1. (Y, Mo)-codoped t-ZrO₂ (P42/nmc) with dopants on 6.25% and 3.12% of cation sites, respectively, σ = 0, single SQS configuration, Zr₂₉Y₂MoO₆₄: LDA (remark: the same calculation in r2SCAN+rVV10 missed its lab check) energy relative to the polar Pca21 phase -18.9 meV per formula unit
2. adlayer of dmap on Al-terminated Ni2Al3(10-11), 1.93 nm² cell, dmap: 1-dimethylamino-2-propoxide: optB88-vdW//rev-vdW-DF2 (remark: not checked against measurements; a forced packing, past saturation) mean formation energy per adsorbate (4.7 per nm², against CH4(g), H2O(g), NH3(g) and H2(g)) 3.07 eV